Crystal & Symmetry & System & Method & Remark & Result \\
\hline
diamond cubic Si & Fd-3m & Ga on Si's site next to Zn on Si's site, charge 0, spin 1/2, about Cs symmetry, nucleus: Zn with 3 Si at 2.32 to 2.40 Å, part of the defect, 2.39 Å from the atom with the most spin & r²SCAN on HSE06 geometries & probably depends on the cell's size & ⁶⁷Zn quadrupolar coupling constant C_Q 58.0 MHz; site spin magnetisation (Voronoi-cell integration) 0.077 electrons \\
InGaZnO4 & P2/m & Al–vacancy complex (Al(Zn)–Vac(Zn)), Ga and Zn ordered in rows, charge 0, spin 1/2, about C1 symmetry, nucleus: Zn with 4 O at 1.97 to 2.00 Å, 2.0 Å from the atom with the most spin & DFT-HSE06 & this charge is never the stable one & ⁶⁷Zn quadrupolar coupling constant C_Q 10.3 MHz; nuclear quadrupole coupling asymmetry η 0.37; site spin magnetisation (Voronoi-cell integration) 0.001 electrons; PAW-sphere s spin population of the atom -0.004 electrons; p-projected spin magnetization within the atom's PAW sphere -0.006 electrons; d contribution to the site's PAW-sphere spin magnetisation 0.009 electrons \\
ZnO & - & Cu–vacancy complex (Cu(Zn)–Vac(Zn)), charge -1, spin 1, about Cs symmetry, nucleus: Zn with 4 O at 1.96 to 2.01 Å, 3.28 Å from the atom with the most spin, mean of 2 alike & DD-PBE0 on HSE06 geometries & - & ⁶⁷Zn quadrupolar coupling constant C_Q 6.92 MHz; site spin magnetisation (Voronoi-cell integration) 0.001 electrons \\